AM05 run on Pt₇Ni (#225) finished: atomic volume = 14.4 A^3/atom
PET-OMat-S (machine-learned potential) run on MgGeAsP (#24) finished: atomic volume = 24.0 A^3/atom
HISS run on gamma'-MoC (#194) finished: atomic volume = 10.1 A^3/atom
TM run on HfGa₂Al (#139) finished: atomic volume = 16.4 A^3/atom
MACE-MPA-0 (machine-learned potential) run on Y₂GeMoO₈ (#82) finished: atomic volume = 12.4 A^3/atom
r2SCAN meta-GGA run on Cs₂KOI (#123) finished: atomic volume = 37.3 A^3/atom
GGA-PBEsol run on Y₅InN₆ (#10) finished: atomic volume = 14.0 A^3/atom
PET-MAD-S 1.6 (machine-learned potential) run on ordered SrGa₁.₅Al₀.₅ (#8) finished: atomic volume = 23.9 A^3/atom
rVV10+SOC run on InGa₃PSb₃ (#156), uniaxial strain ε = +2% along [0001] finished: atomic volume = 30.0 A^3/atom
GGA-PBEsol run on La2PtCu (Amm2), -3.6% biaxial strain in the (100) plane finished: atomic volume = 23.6 A^3/atom
PET-OMAD-S (machine-learned potential) run on HgCd₃S₃Se (#160) finished: atomic volume = 25.7 A^3/atom
GGA-PBEsol run on Cd₃PBr₂Cl (#6) finished: atomic volume = 32.1 A^3/atom